HSE06 (relaxed in HSE06) gives substitutional F at the O site in amorphous InGaZnO4 (where the host O had one 1.83 Å bond to Ga and three bonds to In of 2.11, 2.18 and 2.27 Å) (remark: a learned potential made the glass; not checked against measurements; one site in one model) a Fermi level, counted upwards from the conduction band minimum, at which the ion takes two electrons and parts into a neutral O vacancy and a distant ion (charge +1) of 0.39 eV.

HISS gives fluorine incorporated in place of oxygen in an amorphous oxide of In, Ga and Zn in the atomic ratio 1:1:2 (where the host O had one 1.83 Å bond to Ga and three bonds to Zn of 1.95, 1.97 and 2.05 Å) (remark: a learned potential made the glass; not checked against measurements; one site in one model) a Fermi level, counted upwards from the conduction band minimum, at which the ion takes two electrons and parts into a neutral O vacancy and a distant ion (charge +1) of 0.00 eV.